Simulation summary

* a-Ga2O3, Ga atom (bonded to 5 O; to 4 O without the defect; 3.62 Å from the defect) at an O vacancy holding one H (charge -1; as H on metal; the missing O was bonded to 3 Ga; nearest metals Ga at 1.5 Å, Ga at 1.7 Å, Ga at 2.2 Å, Ga at 2.9 Å and Ga at 3.4 Å): DFT-r2SCAN (remark: such values missed their lab check; a learned potential made the glass; metals trap two of the electrons, and in HSE06 such forms are almost never as stable as charge +1; includes a lasting rearrangement of the glass; the sign means little, as η is near 1) quadrupole coupling C_Q of ⁷¹Ga -9.1 MHz, field-gradient asymmetry η 0.92
* surface reaction AlH(CH3)2Br* + TiBr3* → Ti(CH3)Br3* + AlH(CH3)Br* on the Al-terminated γ-TiAl(110) surface: optB88-vdW//rev-vdW-DF2 (remark: the same calculation in rev-vdW-DF2 missed its lab check; a bond is so stretched that an adsorbate may be little more than its pieces; the path may rise further; the barrier may be far too high, as the path may not begin at the reactant's lowest pose; only an estimate, as no saddle converged) activation barrier from the separately adsorbed reactants 0.38 eV
* gas-phase dissociative ionization e⁻ + 1,3-C4H6 → CH2CHCHCH + H⁺ + 2 e⁻, parent molecule: 1,3-butadiene: B2GP-PLYP-D3(BJ)//ωB97X-D3(BJ) (remark: this method's mean absolute error is over its lab check's limit) thermochemical threshold energy at 0 K 18.31 eV
* PF3⁺ formation by elimination of neutral Pd(PF3)2 from gas-phase Pd(PF3)3⁺: ωB97M-V//ωB97X-D3(BJ) (remark: not checked against measurements) dissociation energy at 0 K 3.96 eV
* O at an interstitial site in amorphous InGaZnO4 formed by cooling at 270 K/ps, at a site where it rests at charge 0 as a peroxide ion, with O bonded to Zn at 2.02 Å, Ga at 2.06 Å, and O bonded to Ga at 1.98 Å, Zn at 2.03 Å: DD-PBE0 (remark: a learned potential made the glass; not checked against measurements, and a related check on crystals missed; a single hole may be bound too weakly; one site in one model; includes a lasting rearrangement of the glass) effective correlation energy U -0.24 eV
* Pt2Ga3 (#164), geometry optimized at the r²SCAN level: r²SCAN+SOC + Boltzmann transport with a constant relaxation time (remark: the same calculation in r2SCAN missed its lab check on Hall coefficients for a constant mean free path) ordinary weak-field Hall coefficient at 295 K (negative if electron-like) (field along a) 4.68 ×10⁻¹⁰ m³/C, ordinary weak-field Hall coefficient at 295 K (negative if electron-like) (field along c) 4.34 ×10⁻¹⁰ m³/C, ordinary weak-field Hall coefficient at 295 K (negative if electron-like) (averaged over directions) 4.57 ×10⁻¹⁰ m³/C
* clean C54-TiSi2(001), reaction Hf(NMe2)4 → C8H23HfN4* + H* (by C-H scission; Hf(NMe2)4 = tetrakis(dimethylamido)hafnium), A = 1.57 nm² per cell: r²SCAN+rVV10 (remark: the slab has a lower form) C-H distance at the transition state (a bond that the reaction breaks) 1.62 Å, lower bound on the transition state's imaginary frequency 774 cm-1
* (111) surface of silicon with one H atop every top-layer Si atom, etch step (*Si)2SiBr2 + Br(g) → (*Si)SiBr3 + *Si• (Br• breaking the Si-Si back bond; once the site has reacted with 1 HBr), surface area of 1.15 nm² per cell: r²SCAN+rVV10 (remark: its electronic state is in doubt; the saddle covers only a later part of the step) zero-point correction to the activation barrier (from the start of the path) 0.00 eV
* gaseous BH2(NEt2), name: (diethylamino)borane: ωB97X-D3(BJ) zero-point energy 4.433 eV
* BHOC(CF3)(CHC(CF3)(O))* → hfac* + BH* on Ir(111), hfac: hexafluoroacetylacetonate: RPBE//rev-vdW-DF2 (remark: not checked against measurements) reaction energy (each species adsorbed separately) 0.15 eV
* a-In–Ga–Zn–O with cation ratio In:Ga:Zn = 1:3:2, Ga atom (bonded to 5 O; to 4 O without the defect; 2.36 Å from the defect) at interstitial H (charge -1; as a hydroxyl; nearest metals Ga at 2.4 Å, Zn at 2.6 Å, In at 3.0 Å, Ga at 3.1 Å and Zn at 3.3 Å): HSE06 on r²SCAN geometries (remark: such values missed their lab check; a learned potential made the glass; metals trap two of the electrons, and in HSE06 such forms are almost never as stable as charge +1; includes a lasting rearrangement of the glass) quadrupole coupling C_Q of ⁷¹Ga 15.5 MHz
* ordered Hf0.5Zr0.5O2 (#7), nearest-neighbor C_O–Si_Hf pair, atomically ordered alloy, global-minimum geometry for each charge state q: DFT-r2SCAN (remark: not checked against measurements) lowest principal value of the elastic dipole (positive if it expands the crystal) (charge -2, Fermi level at the valence band top) 5.6 eV, middle principal value of the elastic dipole (positive if it expands the crystal) (charge -2, Fermi level at the valence band top) 11.4 eV, highest principal value of the elastic dipole (positive if it expands the crystal) (charge -2, Fermi level at the valence band top) 21.4 eV